Calculated properties

Compound; Case; Theory; Remark; Result
wurtzite AlN; substitutional Re impurity at the Al site, defect charge q = 0, n_def = 1 × 10^20 cm^-3, orientation-averaged; r2SCAN + T-matrix and Boltzmann transport; this method missed its lab check; "κ_lat at 300 K with boundary scattering (L = 20 nm) 27.1 W/mK; κ_lat at 300 K with boundary scattering (L = 100 nm) 51.0 W/mK; κ_lat at 300 K with boundary scattering (L = 1000 nm) 70.8 W/mK"
a single Ir adatom at an A step (with a square microfacet), with Sb in every second site of its edge, of Ir(111); -; RPBE; "the adatom is metastable, as it's lower once it enters or rearranges the surface; the added element's arrangement is assumed"; energy change for attachment to the step from the lower terrace, relative to the terrace site -1.092 eV
SrRuO3/t-BaTiO3 (P4mm)/SrRuO3 (001) junction with RuO2-terminated electrodes at zero bias (short circuit); 17 cation planes thick, ending in BaO, cubic perovskite SrRuO3 strained to fit the film, abrupt single-domain model, with Ca in place of all the outermost cations at its top interface, polarized toward the top interface, planes counted from the interface that the polarization points away from; r2SCAN+rVV10; not checked against measurements; "average Bader charge of the cations in cation plane 7 1.56 e; average Bader charge of the cations in cation plane 8 2.30 e; average Bader charge of the cations in cation plane 9 1.56 e; average Bader charge of the cations in cation plane 10 2.30 e; average Bader charge of the cations in cation plane 11 1.56 e; average Bader charge of the cations in cation plane 12 2.30 e"
one W atom on free-standing monolayer 1H-WSe2 with a vacancy of one W and three of its Se neighbours (cut from the upper face); adsorption from the upper side, relaxed; r2SCAN+rVV10; -; "Bader effective charge of W, positive for electron loss 0.83 e; Hirshfeld magnetic moment of W 0.00 μB; N↑ − N↓ 0 μB; shortest tungsten–selenium distance 2.49 Å; shortest W-W distance 2.64 Å"
monoclinic HfO2; Ar interstitial defect, at the lowest point of the migration energy curve; r2SCAN; not checked against measurements; "lowest principal value of the force dipole tensor at defect charge q = 0 (positive when it dilates the crystal) 12.3 eV; intermediate principal elastic dipole component, charge 0 (sign convention: positive = expansive) 16.5 eV; highest principal component of the elastic dipole tensor, P_max (charge state 0, positive for expansion of the host) 18.2 eV"
first transition state in the aqueous oxidation of the Si-Si bond of SiH(GeH3)(SiH3)-SiH3 (a cluster model of SiGe) by HO2⁻; "3 further explicit waters, etchant at 1 mol/L, multistep oxidation; at this point: Si-O forms"; ωB97M-V/SMD//B3LYP-D4; the vibrations don't confirm a saddle; "Si–Si(leaving group) Wiberg bond index 0.99; charge of the central Si in Knizia's intrinsic atomic orbital scheme 0.05 e; intrinsic atomic orbital (IAO) charge of the departing silicon 0.44 e"
amorphous In-Ga mixed oxide with a molar In-to-Ga ratio of 1:1; "O atom (bonded to 2 In and 1 Ga; to 3 In and 1 Ga without the defect; 1.78 Å from the defect) at interstitial H (charge +1; as a hydroxyl; nearest metals In at 2.7 Å, In at 2.7 Å, In at 2.7 Å, Ga at 3.0 Å and In at 3.3 Å)"; HSE06 on r2SCAN geometries; "such values missed their lab check; a learned potential made the glass"; ¹⁷O quadrupolar coupling constant C_Q 3.84 MHz
amorphous Ga-Zn mixed oxide with a molar Ga-to-Zn ratio of 2:1; "O atom (bonded to 1 Ga and 3 Zn; 3.37 Å from the defect) at interstitial H (charge +1; as a hydroxyl; nearest metals Ga at 2.4 Å, Ga at 2.5 Å, Zn at 2.8 Å, Zn at 2.9 Å and Zn at 3.3 Å)"; HSE06 on r2SCAN geometries; "such values missed their lab check; a learned potential made the glass; includes a lasting rearrangement of the glass"; ¹⁷O quadrupolar coupling constant C_Q 2.64 MHz
Ge-alloyed polar Pca2₁ Hf0.25Zr0.75O2 with Ge on 3.12% of cation sites; fully relaxed, one Zr24Hf7GeO64 special quasirandom structure (SQS), single-domain, x_1 along the long axis and x_3 along P, with P referenced to fluorite; r2SCAN+rVV10; not checked against measurements; "piezoelectric tensor component e33 -1.68 C/m2; piezoelectric tensor component e31 -1.92 C/m2; piezoelectric tensor component e32 -1.84 C/m2; piezoelectric tensor component e15 -0.31 C/m2; piezoelectric tensor component e24 0.78 C/m2"
gas-phase reaction GeCl4 + HI → GeCl3I + HCl; -; ωB97X-D3(BJ); -; "length of the first reactant's germanium–chlorine bond undergoing reaction 2.11 Å; Ge–Cl Mayer bond order in the first reactant (reacting bond) 1.12; Hirshfeld charge of Ge in the first reactant 0.42 e; d(H–I) of the reacting bond in the second reactant 1.61 Å; BO_Mayer(H–I) of the reacting bond in reactant 2 0.99"
orthorhombic Hf0.5Zr0.5O2 between W(001) electrodes; "O atom (bonded to 2 Zr at 2.11 to 2.25 Å and 2 Hf at 2.21 to 2.34 Å; 4.3 Å into the orthorhombic Hf0.5Zr0.5O2 from the electrode's outer plane that the polarization points away from) in a stack"; PBEsol ΔSCF on r2SCAN geometries; "atoms' shifts narrowly missed their lab check; one small model of the interface; the shift's zero is unsure by a few tenths of an eV"; "O 1s XPS chemical shift referenced to the mean line of atoms 3 to 5.5 Å from the metal in orthorhombic Hf0.5Zr0.5O2 0.01 eV; initial-state part of the O 1s shift (relative to the mean line 3 to 5.5 Å from the metal in the orthorhombic Hf0.5Zr0.5O2) -0.01 eV; final-state (screening) part of the O 1s shift (relative to the mean line 3 to 5.5 Å from the metal in the orthorhombic Hf0.5Zr0.5O2) 0.02 eV"
SrMoO3/t-BaTiO3 (P4mm)/SrMoO3 (001) junction with SrO-terminated electrodes at zero bias (short circuit); 17 cation layers, TiO2-terminated, cubic perovskite SrMoO3 strained to match the film, abrupt interfaces, single domain; r2SCAN+rVV10; "not checked against measurements; carriers spilled into the film in r2SCAN+rVV10, so barriers and fields reflect a pinned band edge, not the interface"; out-of-plane polarization ratio P_mid-film/P_bulk 74 %